Simulation summary

formula & space group & functional & result \\
\hline
NiFe & P2/m & GGA-PBE & formation enthalpy -0.03 eV/atom \\
Bi1 In1 O2 S1 & I4mm & r²SCAN & CBM effective mass 0.68 m_0 \\